First-principles data

At the r²SCAN ΔSCF on r²SCAN+rVV10 geometries level, a surface Hf atom (bonded to 6 O, and to N of the adsorbate; 1.8 Å below the adsorbate-free surface's top heavy atom) beside intact adsorbed NH3 on hydroxylated m-HfO₂(1̄11) slab with 2.3 singly coordinated and 2.3 bridge-bonded OH groups per nm² of surface (adsorbed at a surface density of 0.76 × 10¹⁴ per cm²) (remark: its lab check passed, but had no case like this; its calibration, in a metal, may not carry over; less sure for a transition metal in a compound) shows a BE(Hf 4f7/2) relative to E_vac of the surface prior to adsorption (single-line experimental calibration) of 21.45 eV.